Calculated properties

BeZnTe2 (Pmc21, No. 26), (010) facet, 21.4 Å thin film | hybrid DFT (HSE06) | electron affinity (EA) 3.0 eV
Pb3SnSe4 (C2/m, No. 12), (010) facet, 10.7 Å thin film | DFT (r2SCAN) | electron affinity (EA) 4.3 eV
BaZnO2 (Pna21), (100) surface, 12.6 Å film | optB88-vdW | electron affinity (EA) 1.3 eV
RbScO2 (I-42d, No. 122), (110) facet, 4.2 Å thin film | DFT (PBEsol) | electron affinity (EA) 1.7 eV